{"compound": "Mo self-diffusion along the Σ17 (530)[001] symmetric tilt grain boundary in bcc Mo", "method": "r2SCAN", "remark": "this method missed its lab check", "V_Mo migration barrier along [001] [eV]": 1.16, "V_Mo migration barrier along [35̄0] [eV]": 1.16, "Mo self-interstitial E_m ∥ [001] [eV]": 0.75}
{"compound": "Mo self-diffusion along the coincidence interface of Mo(110) with N-terminated WC-type TaN(0001)", "system": "matched at 15:14 surface cells, rotated by 0.4°, TaN strained by 1.4% and -0.7%", "method": "PBEsol", "remark": "the same calculation in r2SCAN missed its lab check; an idealized interface", "V_Mo migration barrier along [1̄11] [eV]": 2.17, "V_Mo migration barrier along [11̄2] [eV]": 1.56}
{"compound": "Mo self-diffusion along the coincidence interface of Mo(001) with TiN(001)", "system": "matched at 8:9 surface cells, rotated by 45°, TiN strained by -0.7% and -0.7%", "method": "RPBE", "remark": "the same calculation in r2SCAN missed its lab check; an idealized interface", "V_Mo migration barrier along [010] [eV]": 1.57, "V_Mo migration barrier along [1̄00] [eV]": 1.57, "Mo self-interstitial E_m ∥ [010] [eV]": 0.69, "Mo self-interstitial E_m ∥ [1̄00] [eV]": 0.69}